* cluster of 3 In atoms on the bare (0001) surface of α-Al<sub>2</sub>O<sub>3</sub>, non-reacted adsorption configuration: r2SCAN+rVV10 (remark: this method missed its lab check; the heaped form may be barely stable, or a saddle; the flat form isn't level) energy of the heaped or upright form less the flat-lying form 0.97 eV